Computed values

At the PBEsol level, MgCd₂Zn₃O₆ in Cm (uniaxial [001] strain of +3%, laterally clamped) shows a mean distance to the nearest neighbour of 2.023 Å, a shortest distance from Cd to its first shell of neighbours of 2.175 Å and a longest distance from Cd to its first shell of neighbours of 2.216 Å.